## surface reaction SiH2CH2CHCH2(a) → CH2CHCH2(a) + SiH2(a) over Si-terminated IrSi(011) (axes b < a < c)
rev-vdW-DF2 results
remark: this method missed its lab check
transition-state energy relative to the adsorbed reactant: 0.71 eV

## gaseous ZnCl2(py), name: dichloro(pyridine)zinc
binary-encounter-Bethe (BEB) theory on Hartree-Fock orbitals with an ωB97M-V threshold results
remark: not checked against measurements
total ionization cross section at an incident electron energy of 100 eV: 19.5 Å²
total ionization cross section at an incident electron energy of 200 eV: 15.8 Å²
total ionization cross section at an incident electron energy of 500 eV: 9.59 Å²
total ionization cross section at an incident electron energy of 1000 eV: 5.93 Å²

## an extra Li atom in organosilicate glass (SiCOH) with two methyl groups to three Si, Fermi level at mid-gap
r2SCAN+rVV10 on r2SCAN geometries results
remark: not checked against measurements; the glass is a bond-switching model
equilibrium charge state: 1 e

## reaction Pt(acac)2(g) + 2 SiH3Cl(g) → PtSi(s) + 2 CH3C(O)CHCCH2(g) + SiCl2(g) + 2 H2(g) + 2 H2O(g), acac: acetylacetonate
rev-vdW-DF2 results
remark: this method missed its lab check, putting depositions too far uphill
electronic energy of reaction: 2.10 eV
Gibbs free energy of reaction at 200 °C and 1 bar partial pressure of each gas: -1.23 eV
Gibbs free energy of reaction at 300 °C and 1 bar partial pressure of each gas: -1.87 eV
Gibbs free energy of reaction at 400 °C and 1 bar partial pressure of each gas: -2.51 eV